LAK on r²SCAN geometries run on InGaZnO4 in the amorphous phase, Zn atom (bonded to 4 O; 2.67 Å from the defect) at an O vacancy holding two H (charge +2; as one H on metal and a hydroxyl; the missing O was bonded to 3 In and 1 Zn; nearest metals In at 2.0 Å, In at 2.3 Å, In at 2.4 Å, Zn at 2.4 Å and Zn at 3.0 Å) (remark: such values missed their lab check; a learned potential made the glass; the sign means little, as η is near 1) finished: electric quadrupole interaction constant C_Q(⁶⁷Zn) = 15.1 MHz
LAK on r²SCAN geometries run on amorphous 1:1:2 indium-gallium-zinc oxide, Zn atom (bonded to 4 O; 3.53 Å from the defect) at an O vacancy holding one H (charge +1; as H on metal; the missing O was bonded to 1 Ga and 2 Zn; nearest metals Ga at 1.8 Å, Zn at 2.0 Å, Zn at 2.5 Å, Zn at 3.5 Å and Zn at 3.7 Å) (remark: such values missed their lab check; a learned potential made the glass; the sign means little, as η is near 1) finished: electric quadrupole interaction constant C_Q(⁶⁷Zn) = 24.8 MHz